Task: estimate the transition-state theory on HSE06-D3(BJ)//r2SCAN+rVV10 result for HfCl4 adsorbed on a full inhibitor layer of pinacolborane (bound by HBpin + H* → BC6H12O2* + H2; 3.3 per nm²), less one molecule per cell, on a-HfO$_2$ slab with 6.7 surface OH per nm² (A = 1.19 nm², P = 10 Pa) (remark: not checked against measurements; it binds more strongly between the inhibitors; one patch of a glass that a learned potential made; with estimated vibrations).
Answer: log10 of the equilibrium fractional coverage by the intact molecule, ignoring reactions (250 °C) -6.2